the orthorhombic Zn3 Zr2 (100) surface (Fdd2, No. 43) (6.9 Å thick film) was studied in PBEsol, where its surface formation energy equals 1.82 J/m2.
Within HSE06, Mg4CdZn3O8 (P3m1) is found to have a theoretical largest energy gap near the Fermi level of 2.345 eV and a theoretical HOMO-LUMO gap of 2.345 eV.